Simulation summary

Compound & Space group & System & Functional & Remark & Result \\
\hline
WPtAu & P4/nmm & (100) surface, 9.7-Å-thick slab & HSE06 hybrid DFT & - & DOS within ~0.2 eV of E$_{F}$ 0.453 states/eV per atom \\
IrCo$_{3}$ & P-6m2 & (11-20) surface, 5.2-Å-thick slab & r2SCAN meta-GGA & - & DOS within ~0.2 eV of E$_{F}$ 0.934 states/eV per atom; spin polarisation near the Fermi level -42.57 %; maximum spin magnetic moment on a single atom 2.169 Bohr magnetons \\
HfTi$_{2}$N$_{2}$ & Immm & (100) surface, 6.2-Å-thick slab & HSE06 hybrid DFT & - & DOS within ~0.2 eV of E$_{F}$ 0.392 states/eV per atom \\
Ni$_{3}$Sn$_{2}$ & R-3m & (10-11) surface, 4.4-Å-thick slab & HISS & - & DOS within ~0.2 eV of E$_{F}$ 0.657 states/eV per atom \\
CaCu$_{4}$Zn$_{4}$ & I4/m & (101) surface, 11.4-Å-thick slab & DFT (PBEsol) & - & DOS within ~0.2 eV of E$_{F}$ 0.429 states/eV per atom \\
MoP$_{2}$ & Cmc2$_{1}$ & (100) surface, 7.8-Å-thick slab & DFT-LDA & - & DOS within ~0.2 eV of E$_{F}$ 0.764 states/eV per atom \\
Co$_{5}$Pt$_{6}$Cu & Cmmm & (010) surface, 5.7-Å-thick slab & DFT (PBEsol) & - & DOS within ~0.2 eV of E$_{F}$ 1.542 states/eV per atom; spin polarisation near the Fermi level -61.64 %; maximum spin magnetic moment on a single atom 2.095 Bohr magnetons \\
NbPd & - & (100) film, about 9 Å thick (on the ordered crystal's own axes), with Ta for the outermost Nb & DFT (PBEsol) & - & DOS within ~0.2 eV of E$_{F}$ 0.972 states/eV per atom \\
MgScPtAu & F-43m & (110) surface, 9.2-Å-thick slab & r²SCAN+SOC & - & DOS within ~0.2 eV of E$_{F}$ 0.494 states/eV per atom \\
CuAu2Te4 & C2/m & (001) surface, 12.1 Å film & DFT (PBEsol) & - & DOS within ~0.2 eV of E$_{F}$ 0.508 states/eV per atom \\
Pt$_{4}$Ni$_{5}$ & I4/mmm & (100) surface, 3.9-Å-thick slab & DFT (PBEsol) & - & DOS within ~0.2 eV of E$_{F}$ 1.706 states/eV per atom; spin polarisation near the Fermi level -73.31 %; maximum spin magnetic moment on a single atom 0.868 Bohr magnetons \\
EuHgPb & P63mc & (10-10) surface, 4.3 Å film & PBEsol+SOC & doubtful: the average over energy may be far from the value at the Fermi level itself, and can even change the other way & DOS within ~0.2 eV of E$_{F}$ 1.494 states/eV per atom \\
Ti$_{2}$Ru & I4/mmm & (100) surface, 6.1-Å-thick slab & r2SCAN meta-GGA & - & DOS within ~0.2 eV of E$_{F}$ 1.134 states/eV per atom \\
Cu$_{2}$SnBi & P-3m1 & - & SOGGA & - & DOS within ~0.2 eV of E$_{F}$ 0.404 states/eV per atom \\
NbSn$_{2}$S$_{4}$Se$_{2}$ & C2/m & - & r²SCAN+D3(BJ) & - & DOS within ~0.2 eV of E$_{F}$ 0.224 states/eV per atom \\
Sc3Ir2Zn & P4/mmm & (110) surface, 6.7 Å film & HSE06 hybrid DFT & doubtful & DOS within ~0.2 eV of E$_{F}$ 0.564 states/eV per atom \\
Zr$_{4}$GaSi & - & film, in (101) orientation,, approximately 8 Å thick, indexed in the ordered unit cell, with Sn on the outermost Ga sites & rev-vdW-DF2 & - & DOS within ~0.2 eV of E$_{F}$ 0.888 states/eV per atom \\
NbW$_{2}$Mo & F-43m & (110) surface, 9.0-Å-thick slab & HSE06 hybrid DFT & doubtful & DOS within ~0.2 eV of E$_{F}$ 0.524 states/eV per atom \\
Cu4GaTe5 & R3m & (11-20) surface, 4.2 Å film & r2SCAN meta-GGA & doubtful & DOS within ~0.2 eV of E$_{F}$ 0.537 states/eV per atom \\
Mg$_{2}$Si & P4/nmm & (100) surface, 6.2-Å-thick slab & mBEEF & doubtful & DOS within ~0.2 eV of E$_{F}$ 0.606 states/eV per atom \\
WMo$_{8}$ & I4/mmm & - & HSE06 hybrid DFT & - & DOS within ~0.2 eV of E$_{F}$ 0.427 states/eV per atom \\
HfTaC$_{2}$ & P4/nmm & (100) surface, 6.4-Å-thick slab & r2SCAN meta-GGA & - & DOS within ~0.2 eV of E$_{F}$ 0.420 states/eV per atom \\
SrMnSb$_{2}$ & P4/nmm & (100) surface, 8.7-Å-thick slab & DFT-LDA & not the ground state & DOS within ~0.2 eV of E$_{F}$ 0.720 states/eV per atom; spin polarisation near the Fermi level 7.96 %; maximum spin magnetic moment on a single atom 2.545 Bohr magnetons \\
Hf3TiPd2 & P4mm & (110) surface, 9.1 Å film & SG4 & - & DOS within ~0.2 eV of E$_{F}$ 1.008 states/eV per atom \\